Sc2O2S(0001) [P63/mmc] deposited on MoTe2(0001) [P63/mmc] was studied in r²SCAN+rVV10, where its work per unit area to separate the interface into two free surfaces equals 0.457 J m-2, its d_min (film–substrate) equals 3.38 Å and its interface dipole Δ equals 0.311 eV.

Within r²SCAN with HSE06 band edges, Mg on a ZnTe(110) substrate (remark: this method failed a lab check: a barrier's change between two contacts on one III–V crystal; this method failed a lab check: a barrier's change between two nitrides or other such compounds on Si or Ge) is found to have a Schottky barrier height for electrons of 0.778 eV and a Schottky barrier height for holes of 1.18 eV.

Within r2SCAN, Ca2Ni6P5 (I4/mmm) is found to have a bulk elastic modulus of 138 GPa.

the SrTiO3(110) [Pm-3m]/Ag2GeO3(001) [P212121] interface was studied in r²SCAN+rVV10 with HSE06 band edges, where its VBO (SrTiO3 relative to Ag2GeO3) equals 0.0773 eV and its CBO (SrTiO3 relative to Ag2GeO3) equals 2.17 eV.